First-principles data

LAK + Boltzmann transport with a constant relaxation time gives Fe2P-type dinickel phosphide (r2SCAN-relaxed structure) (remark: the same calculation in r2SCAN missed its lab check on Hall coefficients for a constant mean free path; a component's sign depends on the scattering that is assumed) an ordinary R_H at 295 K (H ∥ a, low-field limit, negative if electron-like) of 1.76 ×10⁻¹⁰ m³/C, a R_H (ordinary, B → 0, B ∥ c, T = 295 K, negative if electron-like) of -0.290 ×10⁻¹⁰ m³/C and a direction-averaged ordinary low-field Hall coefficient R_H at 295 K (negative for electrons) of 1.07 ×10⁻¹⁰ m³/C.

r2SCAN with spin–orbit coupling + Boltzmann transport with a constant mean free path predicts that LaCoAl₄ in Pmma, No. 51 (crystal structure from r²SCAN, cell edges b, c, a in order of increasing length) (remark: the same calculation in r2SCAN missed its lab check; a component's sign depends on the scattering that is assumed) has an ordinary R_H at 295 K (H ∥ a, low-field limit, negative if electron-like) of -3.77 ×10⁻¹⁰ m³/C, an ordinary Hall coefficient R_0 at 295 K in a weak field parallel to b (negative for electron-like carriers) of 3.90 ×10⁻¹⁰ m³/C, a R_H (ordinary, B → 0, B ∥ c, T = 295 K, negative if electron-like) of 8.67 ×10⁻¹⁰ m³/C and a direction-averaged ordinary low-field Hall coefficient R_H at 295 K (negative for electrons) of 2.93 ×10⁻¹⁰ m³/C.

r2SCAN with spin–orbit coupling + Boltzmann transport with a constant mean free path predicts that molybdenum borocarbide (Mo₂BC) in Cmcm, No. 63 (at the r2SCAN equilibrium geometry, lattice constants ordered c < a < b) (remark: the same calculation in r2SCAN missed its lab check; the lattice has imaginary phonons at 295 K in one or more functionals; so anisotropic that a polycrystal's value can lie far from the mean) has an ordinary R_H at 295 K (H ∥ a, low-field limit, negative if electron-like) of -1.55 ×10⁻¹⁰ m³/C, an ordinary Hall coefficient R_0 at 295 K in a weak field parallel to b (negative for electron-like carriers) of -1.72 ×10⁻¹⁰ m³/C, a R_H (ordinary, B → 0, B ∥ c, T = 295 K, negative if electron-like) of -2.91 ×10⁻¹⁰ m³/C and a direction-averaged ordinary low-field Hall coefficient R_H at 295 K (negative for electrons) of -2.06 ×10⁻¹⁰ m³/C.

r2SCAN + Boltzmann transport with a constant relaxation time gives ZrIrSi in Pnma, No. 62 (geometry optimized at the r²SCAN level, axis convention b < a < c) (remark: this method missed its lab check on Hall coefficients for a constant mean free path; the mean Hall coefficient's sign depends on the scattering that is assumed) an ordinary R_H at 295 K (H ∥ a, low-field limit, negative if electron-like) of -0.591 ×10⁻¹⁰ m³/C, an ordinary Hall coefficient R_0 at 295 K in a weak field parallel to b (negative for electron-like carriers) of 1.63 ×10⁻¹⁰ m³/C, a R_H (ordinary, B → 0, B ∥ c, T = 295 K, negative if electron-like) of -1.98 ×10⁻¹⁰ m³/C and a direction-averaged ordinary low-field Hall coefficient R_H at 295 K (negative for electrons) of -0.315 ×10⁻¹⁰ m³/C.